HSE06 run on Ti4V9 in R-3m, rhombohedral, neutral vanadium vacancy (Vac_V) (14-fold site), 52-atom host supercell, Ti-rich regime (remark: doubtful: it includes the strain energy of another functional's geometry) finished: formation energy = 1.4 eV
r²SCAN run on Pd4Ni in R-3m, rhombohedral, neutral Ni-on-Pd antisite (Ni_Pd) (next to 3 Ni and 9 Pd), supercell size: 35 atoms finished: density of states within about 0.4 eV of the Fermi level = 0.990 states/eV per atom, spin polarisation near the Fermi level = -37.56 %, net spin moment of the cell = 16.84 μB, largest spin moment on one atom = 1.125 μB
HSE06 run on CoRh2Te4, (001) thin film, roughly 12 angstroms thick, using the ordered phase's crystallographic axes, outermost tellurium atoms replaced by sulfur finished: computed band gap = 0.0 eV
HSE06 run on SrCaZn2Sn2 in P3m1, trigonal, Sc dopant on a Sr site (Sc_Sr), 1/4 substitution (remark: doubtful: the cells may differ in a second way, such as a distortion that only some of them made, so their differences needn't come from the stated change) finished: density of states within about 0.4 eV of the Fermi level = 0.222 states/eV per atom
rev-vdW-DF2 run on NaLi2AcP2 in P-3m1, neutral Li-on-Na antisite, 54-atom cell, from the pure elements (remark: doubtful: it includes the strain energy of another functional's geometry) finished: formation energy = -0.3 eV
GGA-PBEsol run on MgAuIn in F-43m, cubic finished: elastic constant C44 = 22.28 GPa, Poisson's ratio (Hill average) = 0.366, longitudinal speed of sound in a polycrystal = 3.481 km/s, transverse speed of sound in a polycrystal = 1.598 km/s, elastic Debye temperature = 191.0 K
GGA-PBEsol run on Ba2Nb5O9 in P4/mmm, tetragonal, Sb dopant on a Nb site (Sb_Nb) (5-fold site), 1/10 substitution finished: substitution energy = 4.9 eV
GGA-PBEsol run on Mg3VO4 in P2/c, neutral V-on-Mg antisite (site 2 of 3), 32-atom cell finished: net spin moment of the cell = 3 μB, largest spin moment on one atom = 2.099 μB
GGA-PBEsol run on Ba2BiI in R-3m, rhombohedral, (11-20) slab, film thickness 12.6 Å finished: surface energy = 0.5 J/m2
HSE06 run on CsTlCl2 in R3m, rhombohedral, Cd dopant on a Tl site (Cd_Tl), x_Cd = 25% finished: computed widest gap near the Fermi level = 2.225 eV, computed gap between filled and empty levels = 1.437 eV, net spin moment of the cell = 1 μB, largest spin moment on one atom = 0.346 μB
HISS run on La4InCl5 in P-1, triclinic finished: density of states within about 0.4 eV of the Fermi level = 0.358 states/eV per atom
r²SCAN run on LiNbO3-type MgTiO3 in R3c, W substituting for Mg, 1 in 8 finished: net spin moment of the cell = 2 μB
r²SCAN run on α-cristobalite germanium oxide, Nb dopant on a Ge site (Nb_Ge), 1/8 substitution finished: computed widest gap near the Fermi level = 4.252 eV, computed gap between filled and empty levels = 0.000 eV [experiment: undoped GeO2 (rutile, P42/mnm): band gap 4.68 eV]
MACE-MPA-0 (machine-learned potential) run on CrCu8 in I4/mmm, tetragonal, (001) slab, film thickness 3.6 Å finished: surface energy = 1.4 J/m2
GGA-PBEsol run on Ca3Ir2Si4 in C2/m, monoclinic, neutral Ir self-interstitial (Ir_i), 27-atom simulation cell, with respect to the elemental phases finished: formation energy = 1.0 eV
HSE06 run on rubidium iodate (RbIO3) in Pmn2_1, orthorhombic, (100) slab, film thickness 12.6 Å finished: mean distance to the nearest neighbour = 2.027 Å, distance between the film's outermost nuclei = 11.60 Å, shortest distance between two atoms = 1.787 Å